First-principles data

PBE+D3(BJ) predicts that LaGaAs (space group I-4m2, no. 119) ((100) biaxial strain, ε = -1%) has a volume per atom of 23.2 A^3/atom.